DFT results

KBaB5O9 (P2_1/c) / rVV10 / calculated E_gap: 4.80 eV
chalcopyrite CuInS2 (I-42d), structure relaxed at the r²SCAN level / r²SCAN0 / calculated E_gap: 2.06 eV [measured: band gap 1.5 eV (chalcopyrite)]